Calculated properties

Crystal & Space group & Case & Theory & Surface energy γ [J m-2] \\
\hline
Al2PAs & P-6m2 & (11-20) surface, 7.3 Å film & GGA-PBEsol & 0.68 \\